Computed values

SbPS3 (Pmn21, no. 31); PET-OMAD-S (machine-learned potential) (remark: doubtful: it includes the strain energy of another functional's geometry); energy of mixing ΔE_mix (reference states: Sb2S3 and P2S3, both in space group Pnma) 48.86 meV/atom